DFT results

[BLYP] cohenite (iron carbide): ΔEf = 0.1 eV atom⁻¹; vs expt.: formation enthalpy 0.065046 eV/atom (298 K)
[r²SCAN+D4] tetragonal LaCuOTe (lanthanum copper oxytelluride) (#129): ΔEf = -2.1 eV atom⁻¹
[vdW-DF-cx] tetragonal LaCoGe3 (#107): ΔEf = -0.7 eV atom⁻¹
[revPBE+D3] SmNbO4 (C2/c): ΔEf = -3.1 eV atom⁻¹